Calculated properties

When a neutral Ti vacancy (next to 1 Sn and 11 Ti) in Ti8Sn [I4/mmm] (27-atom cell, Sn-rich) is calculated with r²SCAN+SOC (remark: doubtful: it includes the strain energy of another functional's geometry), the defect formation enthalpy ΔHf is 2.45 eV.

We ran DFT-PBEsol on a neutral Sr-site vacancy (17-fold site) in Sr3Mg9Zn2 [Immm] (supercell size: 42 atoms, reference: pure elements) (remark: doubtful) and found that its defect formation enthalpy ΔHf is 1.55 eV.

When a neutral W-on-Ta antisite (site 1 of 2) in Ta2WMoS8 [P3m1] (48-atom cell, from the pure elements) is calculated with r²SCAN+SOC (remark: doubtful: it includes the strain energy of another functional's geometry), the defect formation enthalpy ΔHf is 0.79 eV.

When a neutral Rb-site vacancy in CsRbPdSe2 [Imm2] (supercell size: 35 atoms, reference: pure elements) is calculated with DFT-HSE06 (remark: doubtful: it includes the strain energy of another functional's geometry), the defect formation enthalpy ΔHf is 2.60 eV.

When a neutral N interstitial in W2MoN3 [P-6m2] (supercell size: 24 atoms, reference: pure elements) is calculated with WC (remark: doubtful: it includes the strain energy of another functional's geometry), the defect formation enthalpy ΔHf is 2.85 eV.

When a neutral Sc vacancy (next to 3 Co, 4 Pd, 6 Sc and 1 Zn) in Sc4CoPd2Zn [R-3m] (32-atom cell, from the pure elements) is calculated with DFT-r2SCAN, the defect formation enthalpy ΔHf is 1.51 eV.

We ran MACE-MPA-0 (machine-learned potential) on a neutral Mo-site vacancy in ZrV4Mo [F-43m] (supercell size: 24 atoms, reference: pure elements) and found that its defect formation enthalpy ΔHf is 4.30 eV.

We ran r²SCAN+SOC on a neutral N-site vacancy (site 2 of 2) in Zr4AuN3 [P6_3/mmc] (supercell size: 48 atoms, reference: pure elements) (remark: doubtful: it includes the strain energy of another functional's geometry) and found that its defect formation enthalpy ΔHf is 3.97 eV.

We ran DFT-r2SCAN on neutral antisite Co on the Fe sublattice in Mn2Fe2Co [I4/mmm] (supercell size: 25 atoms, reference: pure elements) (remark: doubtful: the cells may be in different spin or electronic states, so their differences needn't come from the stated change) and found that its defect formation enthalpy ΔHf is -1.43 eV.

We ran r²SCAN+SOC on a neutral Mo-site vacancy (site 1 of 5) in WMo8Pt3 [P2/m] (supercell size: 24 atoms, reference: pure elements) (remark: doubtful: it includes the strain energy of another functional's geometry) and found that its defect formation enthalpy ΔHf is 2.51 eV.

When a neutral vanadium-site vacancy (6-fold site) in V11W2 [R-3m] (supercell size: 52 atoms, chemical potential limit: W-rich) is calculated with DFT-HSE06 (remark: doubtful: it includes the strain energy of another functional's geometry), the defect formation enthalpy ΔHf is 2.78 eV.

We ran MACE-MPA-0 (machine-learned potential) on a neutral Hg-site vacancy (next to 2 S and 2 Te) in MgHg2STe2 [Cm] (supercell size: 36 atoms, reference: pure elements) and found that its defect formation enthalpy ΔHf is 1.21 eV.

When a neutral Rh-site vacancy in TaIrRh [P6_3/mmc] (supercell size: 36 atoms, reference: pure elements) is calculated with r²SCAN+SOC, the defect formation enthalpy ΔHf is 0.89 eV.

We ran DFT (LDA) on a neutral N interstitial in Sc6Ga2O [Fm-3m] (36-atom cell, from the pure elements) (remark: doubtful: it includes the strain energy of another functional's geometry) and found that its defect formation enthalpy ΔHf is -5.84 eV.

We ran DFT-r2SCAN on a neutral Ba-site vacancy (15-fold site) in Ba2YB2O6Cl [P2_1/m] (supercell size: 48 atoms, reference: pure elements) and found that its defect formation enthalpy ΔHf is 10.00 eV.

We ran PET-OMAD-S (machine-learned potential) on a neutral Ca interstitial in Ba2CaAu [P4/mmm] (32-atom cell, from the pure elements) and found that its defect formation enthalpy ΔHf is 1.49 eV.